Computed values

[r2SCAN] SiO2 layer on Si0.75Ge0.25(110) strained to match silicon in-plane, Si dangling bond (backed by three Si, a centre of the Pb family) with added O near the interface, located in Si0.75Ge0.25, interface 2 at a distance of 0.8 Å (remark: one site in one model; a lower structure may be missing; the passivant also bonds to other atoms; the defect moves or rebonds away from this site; the same calculation in HSE06 missed its lab check): thermodynamic charge-state transition energy (+1/0) from the valence band top of Si0.75Ge0.25 = 0.06 eV